r2SCAN gives Dy₂Rh₃Si₅ (space group Ibam) a wavelength (dip in reflectance) of 510 nm and a reflectance (dip in reflectance) of 39 %. r2SCAN predicts that Pt₂ZnAl (space group P4/mmm) has a wavelength (dip in reflectance) of 490 nm and a reflectance (dip in reflectance) of 40 %. r2SCAN predicts that CaScSe2 (space group R-3m) has a wavelength (dip in reflectance) of 520 nm and a reflectance (dip in reflectance) of 10 %. r2SCAN gives Sc₄MgRh₂Ga (space group R-3m) a wavelength (dip in reflectance) of 570 nm and a reflectance (dip in reflectance) of 34 %. r2SCAN gives Th3P4-type Nd₃S₄ a wavelength (dip in reflectance) of 580 nm and a reflectance (dip in reflectance) of 16 %. r2SCAN predicts that ordered BaMg₀.₅Zn₁.₅Ga₂ (space group P-4m2) has a wavelength (dip in reflectance) of 630 nm and a reflectance (dip in reflectance) of 48 %. r2SCAN predicts that Sr2CuAl (space group Amm2) has a wavelength (dip in reflectance) of 550 nm and a reflectance (dip in reflectance) of 53 %. r2SCAN gives Ca₄LaGa₅ (space group P4/mmm) a wavelength (dip in reflectance) of 440 nm and a reflectance (dip in reflectance) of 55 %.